DFT results

Q: What does DFT-LDA give for C₁₆F₈I₂ (space group P2₁/c) (at 8 GPa)?
A: The hole effective mass (harmonic mean over directions) is 1.527 m_0.

Q: What does vdW-DF-cx give for magnesium cyanamide (space group R3̄m) (-1% uniaxial strain along [0001])?
A: The hole effective mass (harmonic mean over directions) is 1.221 m_0, the strain energy E_s is 1.181 meV per atom and the longitudinal stress in uniaxial tension (+) or compression (−) is -3.381 GPa.

Q: What does r2SCAN meta-GGA give for Al2B4As3PSb2 (space group Cm) (+3% uniaxial strain along [010], other dimensions held)?
A: The hole effective mass (harmonic mean over directions) is 0.250 m_0, the strain energy E_s is 9.576 meV per atom and the longitudinal stress in uniaxial tension (+) or compression (−) is 5.525 GPa.

Q: What does WC give for Mg₃TeSe₂ (space group Immm) (+2% biaxial strain in the (010) plane, other dimensions held)?
A: The hole effective mass (harmonic mean over directions) is 0.502 m_0, the strain energy E_s is 7.954 meV per atom and the average in-plane normal stress (+ tensile, − compressive) is 2.622 GPa.

Q: What does BEEF-vdW give for SBN50 (space group P2/m) (-1.2% biaxial strain in the (100) plane) (remark: doubtful)?
A: The hole effective mass (harmonic mean over directions) is 1.885 m_0.

Task: estimate the SCAN result for KGaPbS4 (space group I-4) (on the lattice of KGaSnS4).
Answer: hole effective mass (harmonic mean over directions) 1.516 m_0

Task: estimate the DFT (PBEsol) result for Li6PO5I (space group F-43m) (+3% biaxial strain in the (001) plane).
Answer: hole effective mass (harmonic mean over directions) 2.710 m_0, strain energy E_s 6.831 meV per atom and average in-plane normal stress (+ tensile, − compressive) 3.138 GPa

Q: What does MS-B86bl give for orthorhombic tridymite (silica) (space group C222₁) (+2% uniaxial strain along [100]) (remark: doubtful)?
A: The hole effective mass (harmonic mean over directions) is 1.975 m_0.

Q: What does PBEsol+D3 give for SrN₆ (space group P2₁/m)?
A: The hole effective mass (harmonic mean over directions) is 3.056 m_0.

Task: estimate the HSE06 hybrid DFT result for Sc₂InAgSe₄ (space group P2/m) (remark: doubtful: the gap is so narrow that the bands may be inverted).
Answer: hole effective mass (harmonic mean over directions) 0.204 m_0

Task: estimate the DFT (PBEsol) result for C12H8AuN5O3 (space group C2).
Answer: hole effective mass (harmonic mean over directions) 6.329 m_0

Q: What does TASK give for CaPb₂Te₃ (space group Immm) (-1% uniaxial strain along [010])?
A: The hole effective mass (harmonic mean over directions) is 0.207 m_0.

Task: estimate the DFT-LDA result for CBrAs (space group R3m) (-1.5% biaxial strain in the (0001) plane).
Answer: hole effective mass (harmonic mean over directions) 0.661 m_0, strain energy E_s 1.363 meV per atom and average in-plane normal stress (+ tensile, − compressive) -0.435 GPa

Task: estimate the DFT (PBEsol) result for lithium cyanamide (space group I4/mmm) (-1% biaxial strain in the (001) plane).
Answer: hole effective mass (harmonic mean over directions) 1.092 m_0, strain energy E_s 0.601 meV per atom and average in-plane normal stress (+ tensile, − compressive) -0.703 GPa

Q: What does DFT (PBEsol) give for CsS3Cl (space group R3m) (remark: doubtful)?
A: The hole effective mass (harmonic mean over directions) is 7.543 m_0.

Q: What does DFT (PBEsol) give for half-Heusler TiNiGe (space group F4̄3m) (+1.6% uniaxial strain along [111])?
A: The hole effective mass (harmonic mean over directions) is 0.871 m_0, the strain energy E_s is 2.715 meV per atom and the longitudinal stress in uniaxial tension (+) or compression (−) is 3.847 GPa.